Computed values

an isolated pair of neutral Ar and Ca atoms, lowest electronic state found, spin-unrestricted / scalar-relativistic r2SCAN / expectation value of S² (3 Å apart) 0.00 / expectation value of S² (3.25 Å apart) 0.00 / expectation value of S² (3.5 Å apart) 0.00 / expectation value of S² (3.75 Å apart) 0.00 / expectation value of S² (4 Å apart) 0.00
silicon–strontium neutral-atom pair in isolation, lowest state identified, spin-unrestricted SCF / scalar-relativistic r2SCAN / expectation value of S² (0.5 Å apart) 2.01 / expectation value of S² (0.6 Å apart) 0.00 / expectation value of S² (0.7 Å apart) 2.01 / expectation value of S² (0.8 Å apart) 6.03 / expectation value of S² (0.9 Å apart) 6.03 / expectation value of S² (1 Å apart) 0.00
boron–zirconium neutral-atom pair in isolation, lowest state identified, spin-unrestricted SCF / scalar-relativistic r2SCAN / expectation value of S² (0.9 Å apart) 0.76 / expectation value of S² (1 Å apart) 0.77 / expectation value of S² (1.1 Å apart) 0.75 / expectation value of S² (1.2 Å apart) 0.76 / expectation value of S² (1.3 Å apart) 0.76 / expectation value of S² (1.4 Å apart) 0.76
molybdenum–rhenium neutral-atom pair in isolation, lowest state identified, spin-unrestricted SCF / scalar-relativistic r2SCAN / expectation value of S² (0.35 Å apart) 0.75 / expectation value of S² (0.4 Å apart) 1.37 / expectation value of S² (0.45 Å apart) 3.76 / expectation value of S² (0.5 Å apart) 3.75 / expectation value of S² (0.6 Å apart) 3.75 / expectation value of S² (0.7 Å apart) 3.75